| Crystal | Space group | Functional | Electron band mass [m0] |
|---|---|---|---|
| F6InTlZn | Imma, #74 | r2SCAN | 1.20 |
| ordered OsAs0.5P1.5 | Pm, #6 | r2SCAN | 0.77 |
| CuH4Li2Na | I-42m, #121 | r2SCAN | 0.53 |
| AmMo2O8Tl | P4/nnc, #126 | r2SCAN | 2.70 |
| Cs2CuNbS4 | Fddd, #70 | r2SCAN+rVV10 | 2.50 |
| K2Sc2NpSe6 | C2/m | r2SCAN+rVV10 | 3.90 |
| perovskite F3NaZn | - | r2SCAN | 0.50 |
| Ag2Br6Cs2Pd | C2/m, #12 | r2SCAN+rVV10 | 4.70 |